With PBEsol, we obtain for Ru2Rh [P63/mmc, no. 194] a density of states within about 0.2 eV of the Fermi level of 0.966 states/eV per atom, a Drude plasma energy (mean over directions) of 7.872 eV, a Drude plasma energy (in the basal plane) of 8.039 eV, a Drude plasma energy (along c) of 7.528 eV, a resistivity times mean free path, ρλ (mean over directions) of 4.814 10⁻¹⁶ Ω m² and a resistivity times mean free path, ρλ (in the basal plane) of 4.673 10⁻¹⁶ Ω m².
With r2SCAN, we obtain for CdLa2N2 [I4/mmm, no. 139] a density of states within about 0.2 eV of the Fermi level of 0.291 states/eV per atom, a Drude plasma energy (mean over directions) of 2.789 eV, a Drude plasma energy (in the basal plane) of 2.035 eV, a Drude plasma energy (along c) of 3.880 eV, a resistivity times mean free path, ρλ (mean over directions) of 28.70 10⁻¹⁶ Ω m² and a resistivity times mean free path, ρλ (in the basal plane) of 46.64 10⁻¹⁶ Ω m².
With PBEsol, we obtain for Rb2HgSiSe4 [I-42m, no. 121] a lowest optical phonon at the zone centre (negative if imaginary) of 35.96 cm⁻¹, a mean electronic relative permittivity of 5.684 and a long-wavelength refractive index (mean over directions) of 2.384.
With PET-OMat-S (machine-learned potential), we obtain for BaZn4Si3 [P4/mmm, no. 123] an elastic constant C44 of 51.88 GPa, a Poisson's ratio (Hill average) of 0.230, a longitudinal speed of sound in a polycrystal of 4.837 km/s, a transverse speed of sound in a polycrystal of 2.865 km/s and an elastic Debye temperature of 351.0 K.